When RbPuF5 (space group C2/c, monoclinic) is calculated with r2SCAN, the effective hole mass along the crystallographic c axis is 26 m₀.